Na₂FeRuS₆ in R-3
functional: PBEsol
DOS within ~0.2 eV of E_F: 0.774 states/eV per atom
spin polarisation in the vicinity of the Fermi level: 6.39 %
maximum local spin moment: 1.806 μB

ScTa3 in Fm-3m
functional: SevenNet-l3i5 (machine-learned potential)
B_0: 141 GPa

Hf₆ZnBi₂ in P-62m
functional: PET-MAD-S 1.6 (machine-learned potential)
E_f: -0.22 eV atom⁻¹

LiLa₂AgO₂Te₂ in P-4m2
functional: PBEsol
electron effective mass: 0.84 m0